DFT results

Pb on the In site (Pb_In) in AgIn2SbTe2 (space group Cm) (1 of 12 replaced) was studied in MS-B86bl (remark: doubtful: it includes the strain energy of another functional's geometry), where its substitution energy equals 0.67 eV.
The (0 1 0) surface of NaO2Br (space group P2_1/c) (5.7-Å-thick slab) was studied in HISS, where its calculated direct band gap equals 4.511 eV.
RhNiCu2 (space group R-3m) was studied in PBEsol+DMFT, where its maximum long-time d-shell magnetic moment in the paramagnetic phase equals 0.321 Bohr magnetons, its maximum equal-time d-shell moment equals 1.247 Bohr magnetons and its quasiparticle mass renormalization equals 1.628.
The (1 1 0) surface of ordered Zr2.5Ti0.5Zn2 (space group P4/mmm) (9.2-Å-thick slab) was studied in HSE12, where its calculated band gap equals 0.00 eV.
Within r²SCAN+SOC, the (1 0 0) surface of HfZrCN (space group I-4m2) (11.5-Å-thick slab) (remark: doubtful) is found to have a work function Φ of 2.74 eV.
BaNi2Si (space group P63/mmc) was studied in r²SCAN, where its ΔEf equals -0.44 eV per atom.
The (0001) surface of La3Co3Bi (space group P6_3/m) (8.5-Å-thick slab) was studied in r²SCAN, where its net magnetization equals 0.12 μ_B/atom.
Within GGA-PBEsol, a neutral Ti monovacancy (V_Ti) (12-fold site) in Ti5Co (space group P6_3/mmc) (Ti-rich limit, 36-atom supercell) is found to have an E_f of 1.42 eV.
Within PET-MAD-S 1.6+D3(BJ) (machine-learned potential), As on the Se site (As_Se) (6-fold site) in scandium sesquiselenide (space group R-3m) (1 of 21 replaced) is found to have a substitution energy of 1.46 eV.
Within r²SCAN, Li on the Zn site (Li_Zn) in Y2Co2Zn (space group P4/mbm) (1 of 6 replaced) is found to have a cell parameter a of 7.003 Å, a c-axis lattice parameter of 3.945 Å, an avg. dopant–NN distance (4 neighbors) of 2.947 Å and a ΔV_atom/V_atom of 5.972 %.
Within WC, the (1 0 0) surface of dibismuth triselenide (space group P2_1/m) (7.2-Å-thick slab) is found to have an ionization potential (IP) of 5.61 eV.
A neutral Ca-on-Pd antisite (site 3 of 4) in Ca2Pd7GaP3 (space group I-4m2) (26-atom cell) was studied in GGA-PBEsol, where its DOS near EF (about ±0.4 eV) equals 0.403 states/eV per atom.